| Compound | Space group | Case | Method | Result |
|---|---|---|---|---|
| PdCu2Sn intermetallic | P-6m2 | - | DFT-PBEsol | resistivity times mean free path, ρλ (in the basal plane) 8.055 10⁻¹⁶ Ω m²; resistivity times mean free path, ρλ (along c) 8.357 10⁻¹⁶ Ω m² |
| Cu | Fm-3m | +0.75% biaxial strain in the (001) plane | DFT-PBEsol | resistivity times mean free path, ρλ (in the basal plane) 6.518 10⁻¹⁶ Ω m²; resistivity times mean free path, ρλ (along c) 6.574 10⁻¹⁶ Ω m²; energy relative to the unstrained cell 0.333 meV/atom; mean in-plane stress, positive in tension 0.744 GPa |
| tungsten vanadium nitride (WVN) | R3m | - | DFT (r2SCAN) | resistivity times mean free path, ρλ (in the basal plane) 11.13 10⁻¹⁶ Ω m²; resistivity times mean free path, ρλ (along c) 10.06 10⁻¹⁶ Ω m² |
| Zr3CN2 | I4/mmm | - | DFT-PBEsol | resistivity times mean free path, ρλ (in the basal plane) 8.858 10⁻¹⁶ Ω m²; resistivity times mean free path, ρλ (along c) 14.57 10⁻¹⁶ Ω m²; Poisson's ratio (Hill average) 0.224; longitudinal speed of sound in a polycrystal 8.276 km/s; transverse speed of sound in a polycrystal 4.934 km/s; elastic Debye temperature 708.1 K |
| hcp metallic silver | P6_3/mmc | - | DFT-PBEsol | resistivity times mean free path, ρλ (in the basal plane) 7.962 10⁻¹⁶ Ω m²; resistivity times mean free path, ρλ (along c) 8.733 10⁻¹⁶ Ω m² |
| silver titanium sulfide (AgTiS2) | P-3m1 | - | DFT (r2SCAN) | resistivity times mean free path, ρλ (in the basal plane) 10.54 10⁻¹⁶ Ω m²; resistivity times mean free path, ρλ (along c) 57.82 10⁻¹⁶ Ω m² |
| zirconium titanium carbide (ZrTiC) | R3m | - | DFT-PBEsol | resistivity times mean free path, ρλ (in the basal plane) 12.81 10⁻¹⁶ Ω m²; resistivity times mean free path, ρλ (along c) 22.34 10⁻¹⁶ Ω m² |
| In | I4/mmm | - | WC | resistivity times mean free path, ρλ (in the basal plane) 6.712 10⁻¹⁶ Ω m²; resistivity times mean free path, ρλ (along c) 7.243 10⁻¹⁶ Ω m² |
| hexagonal disilver oxide | - | - | DFT (r2SCAN) | resistivity times mean free path, ρλ (in the basal plane) 11.36 10⁻¹⁶ Ω m²; resistivity times mean free path, ρλ (along c) 11.44 10⁻¹⁶ Ω m² |
| beta-Sn | I41/amd | +2% biaxial strain in the (001) plane | DFT (r2SCAN) | resistivity times mean free path, ρλ (in the basal plane) 8.183 10⁻¹⁶ Ω m²; resistivity times mean free path, ρλ (along c) 9.992 10⁻¹⁶ Ω m²; energy relative to the unstrained cell 7.444 meV/atom; mean in-plane stress, positive in tension 2.073 GPa |
| ω-titanium | - | -0.5% biaxial strain in the (0001) plane | DFT (r2SCAN) | resistivity times mean free path, ρλ (in the basal plane) 15.85 10⁻¹⁶ Ω m²; resistivity times mean free path, ρλ (along c) 18.37 10⁻¹⁶ Ω m²; energy relative to the unstrained cell 0.954 meV/atom; mean in-plane stress, positive in tension -1.413 GPa |
| AuCu3-type YIn3 | - | +1.5% biaxial strain in the (001) plane | DFT-PBEsol | resistivity times mean free path, ρλ (in the basal plane) 12.50 10⁻¹⁶ Ω m²; resistivity times mean free path, ρλ (along c) 10.38 10⁻¹⁶ Ω m²; energy relative to the unstrained cell 4.304 meV/atom; mean in-plane stress, positive in tension 1.812 GPa |